DFT results

When the etch step (*O)SiF3 + HF(g) → *OH + SiF4(g) (HF breaking the last Si-O back bond, with a neighbouring group of the surface as the proton's relay; once the site has reacted with 1 HF) on a-SiO2 with 4.1 OH/nm² (reactant-state bonds at one Si centre: r(Si–F) = 1.56/1.57/1.57 Å, r(Si–O) = 1.59 Å, cell area = 1.45 nm²) is calculated with r2SCAN+rVV10 (remark: one patch of a glass that a learned potential made; one site of one small amorphous model; the surface is metastable, as it has a lower form), the length of the new O-H bond in the product (shorter of two) is 0.96 Å and the length of the new O-H bond in the product (longer of two) is 0.96 Å.